{"formula": "rutile TiO₂", "case": "Va(O), charge 0, spin 1, about C1 symmetry, nucleus: O with 3 Ti at 1.88 to 2.03 Å, 2.03 Å from the atom with the most spin", "xc": "HSE06", "remark": "the sign means little, as η is near 1", "¹⁷O quadrupole coupling constant [MHz]": -1.25, "quadrupole asymmetry parameter": 0.97}
{"formula": "MgO", "case": "Va(Mg), charge +1, spin 3/2, about C2v symmetry, nucleus: O with 5 Mg at 2.01 to 2.05 Å, 3.07 Å from the atom with the most spin", "xc": "r2SCAN on HSE06 geometries", "remark": "HSE06, which gave the structure, may spread the hole too far; the sign means little, as η is near 1", "¹⁷O quadrupole coupling constant [MHz]": -0.94}
{"formula": "monoclinic ordered Hf₀.₅Zr₀.₅O₂", "sg": "Pc, No. 7", "case": "Cu(Hf), polar orthorhombic phase, Hf and Zr in alternate (001) planes, charge -2, spin 1/2, about C1 symmetry, nucleus: O with 2 Zr at 2.12 to 2.26 Å and 2 Hf at 2.13 to 2.25 Å, 4.45 Å from the atom with the most spin", "xc": "r2SCAN on HSE06 geometries", "¹⁷O quadrupole coupling constant [MHz]": -1.56, "net spin within the atom's Voronoi cell [electrons]": 0.006}
{"formula": "α-quartz SiO2", "sg": "P3221", "case": "Ge on Si's site next to Ge on Si's site, charge -1, spin 1/2, about C1 symmetry, nucleus: O with 1 Si at 1.59 Å and 1 Ge at 1.85 Å, 1.85 Å from the atom with the most spin", "xc": "r2SCAN on HSE06 geometries", "remark": "this charge is never the stable one", "¹⁷O quadrupole coupling constant [MHz]": -4.45, "net spin within the atom's Voronoi cell [electrons]": 0.160}